Formula  Space group  Case  Functional  ω$_{p}$,intra [eV]
ThCoSi  I41md  wavelength: 633, thickness: 10  PBEsol, from the optical spectrum  2.29
potassium niobium sulfide KNb$_{3}$S$_{6}$  P6$_{3}$22, No. 182  wavelength: 555, thickness: 200  r2SCAN, from the optical spectrum  2.26
Y$_{2}$SbS  R-3m, No. 166  -  r2SCAN, from the optical spectrum  4.08
Na2InSn  Pmmm  -  r2SCAN+rVV10, from the optical spectrum  7.45